First-principles data

| formula | symmetry | case | method | result |
|---|---|---|---|---|
| InGa5Te3Se3 | Cm | - | rVV10 | wavenumber of the lowest-lying optical phonon at the Brillouin zone centre (negative if imaginary) 40.59 cm^-1 |
| Al3P2Sb | I-4m2 | +2% biaxial strain in the (001) plane | HSEsol | theoretical E$_{gap}$ 1.63 eV |
| Ti$_{6}$SeO$_{5}$ | No. 189 | biaxial ε$_{∥}$ = +2%, (10-10) plane | CHGNet 0.3.0 (machine-learned potential) | wavenumber of the lowest-lying optical phonon at the Brillouin zone centre (negative if imaginary) 56.55 cm^-1 |
| TaNb7Mo4 | I4/mmm | - | HSE03 | DOS near E$_{F}$ (about ±0.4 eV) 0.842 states/eV per atom; mixing enthalpy with respect to P4/mmm Ta$_{2}$Mo and P4/mmm Nb$_{2}$Mo 4.053 meV atom⁻¹ |
| Ba$_{5}$Se$_{4}$Te | No. 71 | - | PBEsol | transverse acoustic velocity v$_{T}$ in polycrystalline form 2.046 km/s; Debye temperature from elastic constants 204.3 K |
| K2ZnGeCl6 | R3 | - | PBEsol | Hill-averaged shear modulus G$_{H}$ 2.89 GPa; polycrystalline Young's modulus (Hill) 7.38 GPa; elastic stiffness constant C$_{11}$ 14.65 GPa; elastic stiffness constant C$_{12}$ 6.17 GPa; elastic stiffness constant C$_{13}$ 3.36 GPa; elastic stiffness constant C$_{33}$ 4.67 GPa |
| Zn$_{2}$AgCuRb$_{2}$Se$_{4}$ | No. 12 | - | PBEsol | volume 25.9 Å^3/atom |
| SnNi$_{3}$La$_{2}$ | No. 187 | - | SevenNet-l3i5 (machine-learned potential) | E$_{f}$ -0.43 eV per atom |